Computed values

When Mg6Zn4Se2TeS7 [Pm] is calculated with DFT-r2SCAN, the calculated density is 3.323 g cm⁻³, the average nearest-neighbor distance is 2.418 Å, the unit-cell parameter a is 6.934 Å, the b is 4.012 Å, the c-axis lattice parameter is 16.63 Å and the angle between the a and c axes of the conventional cell is 97.75 deg.